Simulation summary

ωB97X-D3(BJ) predicts that gaseous AsOCl3⁺ (doublet, cation of: trichlorooxoarsenic) has an As–O interatomic distance of 1.738 angstrom, an As–Cl interatomic distance (central atom to ligand) of 2.051 angstrom, a minimum bond angle θ(Cl–As–Cl) of 110 deg, a maximum Cl-As-Cl angle of 112 deg, a min ∠Cl-As-O of 102 deg and a maximum Cl–As–O valence angle of 110 deg.
ωB97X-D3(BJ) gives gaseous As(OEt)2⁻ (singlet, anion of: diethoxoarsenic) an As–O interatomic distance (central atom to ligand) of 1.865 angstrom and an O–As–O valence angle of 99 deg.
ωB97X-D3(BJ) gives gaseous AsOCl⁻ (doublet, anion of: chlorooxoarsenic) an As–O interatomic distance of 1.651 angstrom, an As–Cl interatomic distance of 2.371 angstrom and a bond angle ∠(Cl–As–O) of 106 deg.
ωB97X-D3(BJ) predicts that gaseous As(O)H2⁻ (singlet, anion of: dihydridooxoarsenic) has an As–O interatomic distance of 1.691 angstrom, an As–H interatomic distance (central atom to ligand) of 1.580 angstrom, a H–As–H valence angle of 88 deg and a bond angle ∠(H–As–O) of 105 deg.